WC gives molybdenum dinitride (space group P-6m2) (2.5 GPa) a calculated smallest direct gap of 1.268 eV.